Simulation summary

1. polar orthorhombic (Pca21) Hf0.5Zr0.5O2 with Tm on 12.5% of the cation sites and compensating vacancies on 3.12% of the O sites, stress-free, one quasi-random Hf14Zr14Tm4O62 cell, single domain, axis 1 the long one and 3 along the polarization as counted from fluorite: hybrid DFT (HSE06) (remark: not checked against measurements) elastic constant C44 75 GPa, elastic constant C55 58 GPa, elastic constant C66 97 GPa
2. HfO2 in the polar orthorhombic Pca2_1 structure with Al replacing 6.25% and Gd replacing 6.25% of the cations, charge-balanced by vacancies on 3.12% of the O sites, stress-free, one quasi-random Hf28Al2Gd2O62 cell, single domain, axis 1 the long one and 3 along the polarization as counted from fluorite: DFT (PBEsol) (remark: not checked against measurements; the polar phase is strongly distorted) elastic constant C44 58 GPa, elastic constant C55 5 GPa, elastic constant C66 69 GPa
3. Y- and F-doped o-HfO2 (Pca2₁), Y on 3.12% of cation sites and F on 1.56% of anion sites, stress-free, one quasi-random Hf31YO63F cell, single domain, axis 1 the long one and 3 along the polarization as counted from fluorite: DFT (PBEsol) (remark: not checked against measurements) elastic constant C44 90 GPa, elastic constant C55 90 GPa, elastic constant C66 130 GPa
4. polar orthorhombic (Pca21) ZrO2 with N on 1.56% of the anion sites and H on 1.56% of the anion sites, stress-free, Zr32O62NH cell, single domain, axis 1 the long one and 3 along the polarization as counted from fluorite: DFT (PBEsol) (remark: not checked against measurements) elastic constant C44 80 GPa, elastic constant C55 84 GPa, elastic constant C66 117 GPa
5. Pca2₁ HfO2:N (3.12% anion-site substitution, 1.56% of O sites vacant for charge compensation), (001) film at -2% biaxial strain, Hf32O61N2 cell, single domain, axis 1 the long one and 3 along the polarization as counted from fluorite: DFT (r2SCAN) (remark: not checked against measurements) elastic constant C44 95 GPa, elastic constant C55 101 GPa, elastic constant C66 144 GPa
6. polar orthorhombic (Pca21) Hf0.5Zr0.5O2 with Al on 6.25% of the cation sites, Ti on 3.12% of the cation sites and compensating vacancies on 1.56% of the O sites, stress-free, one quasi-random Zr15Hf14Al2TiO63 cell, single domain, axis 1 the long one and 3 along the polarization as counted from fluorite: DFT (r2SCAN) (remark: not checked against measurements) elastic constant C44 71 GPa, elastic constant C55 46 GPa, elastic constant C66 94 GPa
7. polar o-ZrO2 (Pca21) with 12.5% Al on the cation sublattice in adjacent-site clusters and 3.12% compensating vacancies on the O sublattice, stress-free, Zr28Al4O62 cell, single domain, axis 1 the long one and 3 along the polarization as counted from fluorite: DFT-LDA (remark: not checked against measurements) elastic constant C44 71 GPa, elastic constant C55 52 GPa, elastic constant C66 96 GPa
8. Hf0.5Zr0.5O2 in the polar orthorhombic Pca2_1 structure with Gd replacing 6.25% and Si replacing 3.12% of the cations, charge-balanced by vacancies on 1.56% of the O sites, stress-free, one quasi-random Zr15Hf14Gd2SiO63 cell, single domain, axis 1 the long one and 3 along the polarization as counted from fluorite: DFT (r2SCAN) (remark: not checked against measurements) elastic constant C44 72 GPa, elastic constant C55 65 GPa, elastic constant C66 103 GPa